We ran DFT (PBEsol) on Cs2NaBi (space group P63/mmc) and found that its volume is 45.9 Å³ per atom.
We ran DFT (PBEsol) on Ni2Pt2CoMo3 (space group No. 47) and found that its volume is 13.3 Å³ per atom.
When Ga4Ni5Mn (space group No. 123) (at p = 10 GPa) is calculated with DFT (r2SCAN), the volume is 11.4 Å³ per atom.
We ran HSE06+D3 on Bi2OS2 (space group No. 129) and found that its volume is 21.6 Å³ per atom.
We ran HSE06+D3 on BiCl5 (space group No. 194) and found that its volume is 33.9 Å³ per atom.
When SnFeLaBaO6 (space group No. 7) is calculated with r²SCAN+rVV10 (remark: not the ground state), the volume is 13.1 Å³ per atom.
When Ag2CdSiSe2Te2 (space group Fmm2) is calculated with DFT (PBEsol), the volume is 27.7 Å³ per atom.
We ran SOGGA on NiPd8In5 (space group Amm2) and found that its volume is 15.9 Å³ per atom.